When the (211) face of B2 strontia is calculated with r²SCAN (remark: perhaps lowered by a distortion), the surface energy is 0.5 J/m2.